First-principles data

We ran DFT (r2SCAN) on Cd6S3Se2Te (P3m1) and found that its calculated smallest direct gap is 0.212 eV.

When Mn₃OF₅ (P1̄) ((001) in-plane biaxial strain of +1.5%) is calculated with CHGNet 0.3.0 (machine-learned potential) (remark: not the ground state), the energy relative to the unstrained cell is 1.588 meV/atom and the mean in-plane stress, positive in tension is 1.306 GPa.

When W₆Mo₄Ni₅ (P4₂/mnm) is calculated with DFT-PBE, the volume is 14.2 Å³/atom.

When NiTi₂S₂Se₂ (Cm) (-1% [100] uniaxial strain) is calculated with PET-OMat-S (machine-learned potential), the energy relative to the unstrained cell is 0.632 meV/atom and the uniaxial stress, positive in tension is -1.156 GPa.